{"formula": "gas-phase reaction Sr(NEt2)2 → Sr(NHEt)(NEt2) + C2H4", "xc": "ωB97M-V//PBE0-D3(BJ)", "remark": "not checked against measurements", "Gibbs energy of reaction at 500 K and 1 bar [kJ/mol]": 2, "Gibbs energy of reaction at 700 K and 1 bar [kJ/mol]": -32}